DFT results

GaMnHfC (P-6m2), no spin / vdW-DF-cx+SOC / density of states N(E) averaged over approximately EF ± 0.2 eV: 0.908 states/eV per atom
Fe2NiSn (P4/mmm), on the lattice of Ir2NiSn / DFT (PBEsol) / density of states N(E) averaged over approximately EF ± 0.2 eV: 1.042 states/eV per atom / average vF: 2.450 10⁵ m/s / DOS spin polarization near EF: -40.12 % / largest local magnetic moment (spin contribution): 2.580 μB